Simulation summary

At the GGA-PBE level, In5Al2PAs6 (space group No. 44) ((001) in-plane biaxial strain of -1.5%, no out-of-plane cell relaxation) shows a computed minimum direct energy gap of 0.444 eV.